InGaZnO₄ (P2/m), defect pair of a hafnium atom occupying an indium lattice site and a vacancy on the oxygen sublattice (HfIn–VO), ordered cations, In-site coordination 6 O (2.19 Å mean) and O-site coordination 3 In + 1 Zn (2.12 Å mean), magnetic moment 1 μB at charge +2 and 0 μB at charge +1, metastable structure in charge state +2
functional: HSE06
remark: one charge is never the lowest (negative U); the pair isn't bound at some charges
(2+/+) level relative to the valence band maximum: 2.19 eV
(2+/+) level's depth below the conduction band minimum: 0.82 eV

the reaction Ru(cymene)(chd)* → Ru(cyclo[CH2CHCHCHCHCH])(cymene)* + H* on Ru(0001) precovered with 5.7 NH per nm², 1.59 nm² cell, chd: 1,3-cyclohexadiene, cymene: p-cymene
functional: rev-vdW-DF2
remark: this method missed its lab check on clean surfaces' barriers; it binds differently on the clean surface
ΔΔE_TS (covered − clean, each vs. gas phase): 0.79 eV

low quartz (SiO₂), defect pair of a vacancy on the oxygen sublattice and a vacancy on the silicon sublattice (VO–VSi), defect charge of 0
functional: r2SCAN
remark: such values missed their lab check; the pair came apart as it relaxed; the frozen core may make Si's shifts 10 to 20% too large
Si 2p XPS binding energy shift from the pristine host (initial-state approximation, one atom 5.7 Å away from the defect center): 0.47 eV

reaction Al(CH3CH(CH2)CH3)2(dmap)* → Al(CH3CH(CH2)CH3)2* + dmap* on Al-terminated θ-CuAl2(001), dmap: 1-dimethylamino-2-propoxide
functional: r2SCAN+rVV10//rev-vdW-DF2
remark: this method puts whole depositions too far uphill
reaction energy at infinite separation of the adsorbed species: -0.11 eV

amorphous HfO₂ with 6.7 OH/nm², reaction O-H* + hexyne → O-(hexyne·H)* (hexyne = 3-hexyne), A = 1.19 nm², P = 10 Pa
functional: transition-state theory on HSE06-D3(BJ)//r2SCAN+rVV10
remark: r2SCAN+rVV10 missed its lab check on sticking probabilities; a lower path may exist; one patch of a glass that a learned potential made
log10(r_net / s⁻¹) per site at 150 °C, competing reactions neglected: -12.6
log10(r_net / s⁻¹) per site at 250 °C, competing reactions neglected: -10.6
log10(r_net / s⁻¹) per site at 350 °C, competing reactions neglected: -9.2
log10(r_net / s⁻¹) per site at 450 °C, competing reactions neglected: -8.2

Mo(110) (clean surface), reaction Mo(CO)6 → Mo(CO)5* + CO* at a full inhibitor layer of methanesulfonic acid (bound by MeSO3H → CH3SO3* + ½ H2; 5.9 per nm²), A = 1.54 nm², P = 10 Pa
functional: transition-state theory on optB88-vdW//r2SCAN+rVV10
remark: not checked against measurements; from a constrained structure, not a true saddle; the final products' energy is unknown; the inhibitors move aside, over an unknown barrier; with estimated vibrations
log10(r_net / s⁻¹) per site at 150 °C, competing reactions neglected: -71.9
log10(r_net / s⁻¹) per site at 250 °C, competing reactions neglected: -58.9
log10(r_net / s⁻¹) per site at 350 °C, competing reactions neglected: -50.0

H-terminated Si(110) (one H per surface Si atom), etch step (*Si)SiF3 + HF(g) + HF(g) → *SiH + HF(g) + SiF4(g) (HF breaking the last Si-Si back bond, with a second HF as the proton's relay; once the site has reacted with 2 HF), simulation box with 1.25 nm² in-plane area
functional: transition-state theory on rev-vdW-DF2//r2SCAN+rVV10
remark: r2SCAN+rVV10 missed its lab check on barriers
log10 k (k in s⁻¹, reaction from the adsorbed state, 25 °C): -15.4
log10 k (k in s⁻¹, reaction from the adsorbed state, 250 °C): -3.1
log10 k (k in s⁻¹, reaction from the adsorbed state, 600 °C): 3.6

hydroxyl-terminated α-Al₂O₃(0001) at a bridging OH coverage of 15.3 nm⁻², surface O atom (bonded to 2 Al, and to Si of the adsorbate; accepting an H bond from O; 0.1 Å above the adsorbate-free surface's top heavy atom) beside the adsorbed product of the step O-H* + Si2H6 → O-SiH3* + SiH4, coverage 0.73 × 10¹⁴ cm⁻²
functional: r2SCAN+rVV10
remark: the product may have lower forms
smallest bonded O–Al distance: 1.84 angstrom
longest O–Al bond length: 2.00 angstrom
O–Si bond length to the adsorbate: 1.63 angstrom
r(H···A) as hydrogen-bond acceptor from O–H: 2.22 angstrom